DFT results

* cobalt substituted for silicon at the (114)[1-10] symmetrical tilt grain boundary in C11b-structured WSi₂, substituting for Si 0.2 Å from the boundary plane, one solute atom per 0.82 nm²: DFT-r2SCAN (remark: not checked against measurements; may not be fully relaxed) segregation energy from a substitutional site in bulk WSi2 (negative if bound) -2.27 eV